{"formula": "H interstitial in amorphous In-Ga-O (In:Ga = 1:2)", "case": "charge state -1, H bonded to In (1.87 Å) and Ga (1.90 Å), closest O 2.58 Å away from H", "xc": "r2SCAN", "remark": "a learned potential made the glass; this method's wavenumbers just missed their lab check", "top harmonic frequency among the H vibrations [cm⁻¹]": 1397, "QTAIM charge of H [e]": -0.45}
{"formula": "Dy2O3", "sg": "Ia-3", "case": "interstitial C", "xc": "DD-RSH-CAM", "remark": "a lower state may be missing; this method missed its lab check", "highest stable charge state [e]": 4, "lowest stable charge state [e]": -2}
{"formula": "Ru(0001)-p(2×2)-O (θ = 1/4, hcp sites)", "case": "W atom (bonded to 6 C, and to 3 Ru of the surface) of intact adsorbed W(CO)6, coverage = 0.99/nm2", "xc": "PBEsol ΔSCF on r2SCAN+rVV10 geometries", "remark": "its lab check passed, but had no case like this; its calibration, in a metal, may not carry over; at best metastable, as a reacted form is lower; less sure for a transition metal in a compound", "W 4f7/2 BE (vs. EF, one-point calibration to experiment) [eV]": 31.33}
{"formula": "low-density amorphous InGaZnO₄ (5.53 g/cm³) with one O atom replaced by N", "xc": "r2SCAN", "remark": "a learned potential made the glass; not checked against measurements, and a related check on crystals missed; a single hole may be bound too weakly", "standard deviation over sites of the effective correlation energy U [eV]": 0.61}
{"formula": "gas-phase reaction ZnH(SiH3) → Zn + SiH4", "xc": "ωB97M(2)//PBE0-D3(BJ)", "remark": "not checked against measurements", "reaction enthalpy change, ΔH_rxn (298 K) [kJ mol⁻¹]": -3.2}
{"formula": "isolated Li⁰–V⁰ atom pair", "case": "lowest-energy state found, with respect to the isolated atoms", "xc": "scalar-relativistic Hartree-Fock", "remark": "not checked against measurements", "E_int at R = 2.2 Å [eV]": 0.770}
{"formula": "F⁻-induced Si–N bond scission in Si(OH)₃-NH₂ (a cluster representing silicon nitride) in water", "case": "no further explicit waters, etchant at 1 mol/L, associative path", "xc": "ωB97M-V/SMD//B3LYP-D4", "remark": "this method missed its lab check; with so few waters the separated reactants lie too high, so the etchant seems too reactive", "free energy of the pre-reaction complex with respect to the isolated reactants at 25 °C [kJ mol⁻¹]": -31.3, "first transition-state free energy referenced to the reactants at infinite separation (silicon–fluorine bond formation, 25 °C) [kJ mol⁻¹]": 22.0, "Gibbs free energy of the intermediate (adduct) relative to the separated reactants at 25 °C [kJ mol⁻¹]": -22.4, "Gibbs free energy change from the separated reactants to the product complex at 25 °C [kJ mol⁻¹]": -71.4}
{"formula": "MgO (magnesium monoxide)", "case": "gold-for-magnesium substitution (Au_Mg), most stable configuration of each charge state", "xc": "HSE06", "remark": "not checked against measurements", "(0/1−) CTL above the VBM [eV]": 3.40, "pressure coefficient of ε(0/-1) − EV [meV/GPa]": 28, "linear pressure coefficient of E_CBM − ε(0/-1) [meV/GPa]": 36}
{"formula": "single Re atom on freestanding graphene with a four-atom vacancy (one C atom and its three neighbours missing)", "xc": "r2SCAN+rVV10", "remark": "this method missed its lab check", "energy at the most stable site relative to bulk Re [eV]": 1.47, "energy relative to an adatom on the pristine sheet at its deepest site [eV]": -6.33}
{"formula": "GaAs (F-43m) with Te on 6.25% of the As sites (1.4×10²¹ cm⁻³)", "case": "periodic array of neutral dopants, at the undoped r2SCAN lattice, no spin-orbit coupling", "xc": "LAK on r2SCAN geometries", "remark": "the same calculation in HSE06 missed its lab check; the sampled k-points may miss some valleys", "shift of the absorption edge to higher energy in the dopant-free host with the same number of extra electrons in jellium [eV]": 0.743, "optical mass of the pristine host at the same free-electron density with compensating jellium [m_e]": 0.248, "unscreened ωp of the jellium-compensated pristine host at equal electron concentration [eV]": 2.76}
{"formula": "GaAs (gallium monoarsenide)", "sg": "F4̄3m", "case": "As PKA, PKA bonded to 4 Ga, 144-atom supercell, T = 0 K, recoil about 3° off [111] and 68° from the direction to a bonded neighbor, impact parameter 2.1 Å with the Ga atom 4.2 Å ahead, single trajectory at a PKA energy of 11.9 eV", "xc": "PBEsol on r2SCAN geometries", "remark": "not checked against measurements", "total formation energy of the relaxed residual defects [eV]": 5.75}
{"formula": "a-Al₂O₃ with a surface OH coverage of 7.2 per nm²", "case": "TiCl4 adsorbed, supercell area 1.11 nm², p_gas = 10 Pa", "xc": "transition-state theory on rev-vdW-DF2//r2SCAN+rVV10", "remark": "not checked against measurements; one patch of a glass that a learned potential made; the slab has a lower form", "log10 θ_mol,eq (fractional, non-reactive) at 250 °C": -2.4}
{"formula": "gas-phase DI channel e⁻ + AlH(NCO) → 2e⁻ + Al(NCO)⁺ + H", "xc": "r2SCAN-D4//ωB97X-D3(BJ)", "remark": "not checked against measurements", "thermochemical threshold at 0 K [eV]": 10.66}
{"formula": "β-trisilicon tetranitride", "sg": "P6₃/m", "case": "vacancy–hydrogen complex (Vac_N–Hᵢ), charge +1, spin 1/2, on the N site with 3 Si at a mean 1.73 Å, about Cs symmetry, nucleus: N with 3 Si at 1.70 to 1.73 Å, 4.67 Å from the atom with the most spin", "xc": "r2SCAN on HSE06 geometries", "remark": "this charge is never the stable one; in a test radical the isotropic part was over 25% off the all-electron value", "isotropic hyperfine parameter A_iso of ¹⁴N [MHz]": 12.4, "axial part b of the ¹⁴N hyperfine interaction (A∥ = a_iso + 2b) [MHz]": 1.92}
{"formula": "the aqueous cleavage of the Hf-O bond of Hf(OH)3-OAl(OH)2(H2O) (a cluster model of doped or mixed HfO2) by acid hydrolysis with H3O⁺", "case": "3 further explicit waters, etchant at 1 mol/L, hydrolysis", "xc": "ωB97M-V/SMD//B3LYP-D4", "remark": "this method missed its lab check; includes the metal's uptake of water; the metal may hold too few waters; forms with a further bridge, which can be much lower, were left out", "free energy of the pre-reaction complex with respect to the isolated reactants at 25 °C [kJ mol⁻¹]": -92.8, "Gibbs energy of activation Δ‡G from separated reactants (hafnium–oxygen bond cleavage, T = 25 °C) [kJ mol⁻¹]": -48.7, "Gibbs free energy change from the separated reactants to the product complex at 25 °C [kJ mol⁻¹]": -78.3}
{"formula": "gaseous Si(OEt)⁺", "case": "singlet, cation of: ethoxosilicon", "xc": "ωB97X-D3(BJ)", "Si–O distance [Å]": 1.531}